Simulation summary

TiCoSi in Pnma, (001) surface, 13.8 Å film
functional: rev-vdW-DF2
N(E) within ~0.2 eV of E_F: 1.060 states/eV per atom

NaLuS2 in R-3m, (11-20) surface, 3.8 Å film
functional: LDA
ionization potential: 5.94 eV

InS in Pnnm, no. 58, Cd_In, 1 in 16
functional: PBEsol
substitution energy: 0.89 eV

LuGe2NbO8 in I-4m2, no. 119
functional: r²SCAN
volume per atom: 11.7 Å3/atom

Sc2InN3 in I4/mmm, no. 139, (110) surface, 6.9 Å film
functional: LDA
remark: doubtful: it includes the strain energy of another functional's geometry
γ_surf: 1.39 J m⁻²

SnSiO4 in Cmmm, no. 65, (010) surface, 6.5 Å film
functional: PBEsol+D3(BJ)
ionization potential: 7.57 eV

BiSbTe3, Bi_Te (q = 0) (next to 1 Bi and 2 Sb) in a sheet, 20-atom cell
functional: PBEsol
remark: doubtful
electron work function: 5.15 eV

In3P2As in P3m1, no. 156, V_In (q = 0) (next to 3 As and 1 P), 24-atom cell
functional: PBE
theoretical widest band gap in the vicinity of the Fermi level: 0.400 eV
theoretical highest occupied to lowest unoccupied eigenvalue gap: 0.000 eV